Simulation summary

Crystal	Space group	Method	Mean imaginary part of the interband dielectric function from 800 to 2500 nm
Pd6AuH3	P1	r2SCAN	39
Zr2CuGeSi3	Cmcm, No. 63	r2SCAN	33
La2U2Se9	Pmma	r2SCAN+rVV10	11
ZrRhIn5	P4/mmm, No. 123	r2SCAN	22
LaMgIn5	P4/mmm, No. 123	r2SCAN	58
Nb2PtTe6	C2/m, No. 12	r2SCAN+rVV10	11
WMo	P21/m	r2SCAN	21
B2 MgTl	Pm-3m, No. 221	r2SCAN	24
La3RhPd2InSn2	Amm2, No. 38	r2SCAN	26
BaMg2Si2	I4/mmm, No. 139	r2SCAN	11
Mn3GeC	I4/mcm, No. 140	r2SCAN	37
Hf3Pd12Al	P4/mmm, No. 123	r2SCAN	16
ZrTaGa	Fmmm, No. 69	r2SCAN	33
Ti2Pt2Ag	P4/mbm, No. 127	r2SCAN	36
Ti4Ir5Zn	P4/mmm, No. 123	r2SCAN	32
Fe3Al	I4/mmm, No. 139	r2SCAN	24
CaGaGe	C2/m, No. 12	r2SCAN	16
Ag2AuSnS4	I-42m	r2SCAN	5.5
Zr2Ir3In2	R-3m, No. 166	r2SCAN	24
Ca4Pd2PtAg	R-3m, No. 166	r2SCAN	33
Ta5NbRu4	C2/m, No. 12	r2SCAN	46
Th2BeSiC	P2_1/m, No. 11	r2SCAN	31
Ti4NbMn5	P4/mmm, No. 123	r2SCAN	38
ScTa5C4	C2/m, No. 12	r2SCAN	29